Calculated properties

DD-RSH-CAM predicts that Ni replacing C in 4H-CSi (Wyckoff 2a site, 4-fold coordinated by Si, mean neighbour distance 1.89 Å) has a d_min(Ni–Si), q = +2 of 2.12 Å, a distance of the Ni atom from the lattice site, charge +2 of 1.32 Å, a d_min(Ni–Si), q = +1 of 2.09 Å, a distance of the Ni atom from the lattice site, charge +1 of 0.35 Å, a d_min(Ni–Si), q = 0 of 2.04 Å and a distance of the Ni atom from the lattice site, charge 0 of 0.32 Å.
DD-RSH-CAM predicts that Ni replacing Ge in zinc-blende GeSi (F-43m) has a d_min(Ni–Si), q = 0 of 2.36 Å, a distance of the Ni atom from the lattice site, charge 0 of 0.19 Å, a d_min(Ni–Si), q = -1 of 2.34 Å, a distance of the Ni atom from the lattice site, charge -1 of 0.16 Å, a d_min(Ni–Si), q = -2 of 2.34 Å and a distance of the Ni atom from the lattice site, charge -2 of 0.12 Å.